DFT results

r2SCAN+rVV10 run on Sr3Pr2UP6 in C2/m finished: avg. Bader charge (Sr) = 1.43 e, avg. Bader charge (Pr) = 1.74 e, avg. Bader charge (U) = 1.85 e, avg. Bader charge (P) = -1.60 e
r2SCAN+U+rVV10 run on F4FeH12N3O6P2 in No. 11 finished: energy above the convex hull = 0.0 meV/atom, density = 2.35 g/cm^3
DFT (r2SCAN) run on Y3Pt2Al9 in Immm finished: imaginary part of the interband dielectric function at 0.5 eV = 40, imaginary part of the interband dielectric function at 0.75 eV = 26, imaginary part of the interband dielectric function at 1 eV = 27, imaginary part of the interband dielectric function at 1.25 eV = 27, imaginary part of the interband dielectric function at 1.5 eV = 26, imaginary part of the interband dielectric function at 2 eV = 23
DFT (r2SCAN) run on Ir6Sc5Ti in No. 71, 193Ir Mössbauer spectroscopy finished: mean isomer shift δ with respect to metallic iridium = 1.15 mm/s
DFT (r2SCAN) run on Mn2GaV2Se8 in Imm2 finished: Ga–Se nearest-neighbor distance = 2.43 Å, V–Se nearest-neighbor distance = 2.43 Å, Mn–Se nearest-neighbor distance = 2.48 Å
DFT (r2SCAN) run on Al3V12W in No. 47 finished: EFG V_zz (W) = -5.66 ×10²¹ V/m², (V_xx − V_yy)/V_zz at the W site = 0.81
DFT (r2SCAN) run on CuMnS4 in No. 14 finished: bulk modulus B = 75 GPa
DFT (r2SCAN) run on BaSi2-type BaGe2 finished: energy above the convex hull = 0.0 meV/atom, cohesive energy = 3.90 eV per atom, density = 5.10 g/cm^3; vs expt.: density 5.14 g/cm³ (orthorhombic BaSi2 type)
r2SCAN+rVV10 run on F3RbSn in No. 59 finished: valence band DOS mass = 5.5 m0, effective density of states at the valence band edge at 300 K = 3.3e+20 cm^-3, valence-band separation E_v1 − E_v2 = 0.23 eV
r2SCAN+rVV10 run on C8H7CuO2S in No. 7 finished: mean Bader atomic volume of copper = 16.1 Å³, mean Bader atomic volume of hydrogen = 6.0 Å³, mean Bader atomic volume of carbon = 9.5 Å³, mean Bader atomic volume of oxygen = 16.1 Å³, mean Bader atomic volume of sulfur = 21.1 Å³
r2SCAN+U+rVV10 run on CaCo2Mn4O12 in No. 5 finished: EFG V_zz (Ca) = -4.33 ×10²¹ V/m², (V_xx − V_yy)/V_zz at the Ca site = 0.10, size of the Ca NMR quadrupolar coupling C_Q = 4.27 MHz, Ca NQR frequency ν_NQR (highest line) = 0.915 MHz, EFG V_zz (Co) = -2.70 ×10²¹ V/m², (V_xx − V_yy)/V_zz at the Co site = 0.61
DFT (r2SCAN) run on P7Ru12Sr2 in No. 174 finished: maximum ρλ over the transport axes = 89.4 ×10⁻¹⁶ Ω m²
DFT (r2SCAN) run on LiSrEuPoO6 in Pc finished: net spin moment = 0.60 μB/atom
r2SCAN+rVV10 run on C6H9ClN2O6P2 in No. 2 finished: energy above the convex hull = 221 meV/atom, cohesive energy = 4.71 eV per atom, density = 1.93 g/cm^3
DFT (r2SCAN) run on CoNi6V in No. 38 finished: mean Bader atomic volume of vanadium = 9.0 Å³, mean Bader atomic volume of cobalt = 10.9 Å³, mean Bader atomic volume of nickel = 11.0 Å³
r2SCAN+rVV10 run on Na2S8U3 in No. 12 finished: avg. Bader charge (Na) = 0.88 e, avg. Bader charge (U) = 2.17 e, avg. Bader charge (S) = -1.03 e
DFT (r2SCAN) run on Ni2Pt7 in No. 162 finished: largest local spin moment inside an integration sphere = 1.25 Bohr magnetons
r2SCAN+rVV10 run on Bi6La5Y in No. 12 finished: shear modulus G = 31.2 GPa, tensile modulus = 78.4 GPa, Poisson's ratio ν = 0.26, density = 7.94 g/cm^3, B = 54.0 GPa, A_U = 1.6
DFT (r2SCAN) run on Ca5Cu2Zn in I4/mcm finished: volume-normalised absorption cross-section of a small spherical particle in water over 400–700 nm = 49 μm²/μm³, volume-normalised absorption cross-section of a small spherical particle in water over 700–1350 nm = 4.7 μm²/μm³
DFT (r2SCAN) run on As3O12RbSn2 in No. 167 finished: atomic volume = 15.4 Å^3/atom
DFT (r2SCAN) run on ZrTiPd in I4mm finished: 4d-projected local density of states at the Fermi level per eV per zirconium atom = 0.80, 3d-projected local density of states at the Fermi level per eV per titanium atom = 0.92, 4d-projected local density of states at the Fermi level per eV per palladium atom = 0.29
DFT (r2SCAN) run on As4Hf2Ni3PdZr in No. 6 finished: Pd 4d orbital occupancy per atom = 9.2, mean energy of the filled palladium 4d states measured from the Fermi level = -3.83 eV, As 4s orbital occupancy per atom = 1.5, mean energy of the filled arsenic 4s states measured from the Fermi level = -12.33 eV, As 4p orbital occupancy per atom = 3.8, mean energy of the filled arsenic 4p states measured from the Fermi level = -4.47 eV
DFT (r2SCAN) run on Ge2InRh5Y2 in No. 127 finished: L* = 78, a* coordinate in CIELAB color space = 0.00, b* = 10, C* = 10
DFT (r2SCAN) run on CoGeLaSi2 in No. 107 finished: formation energy per atom = -0.60 eV per atom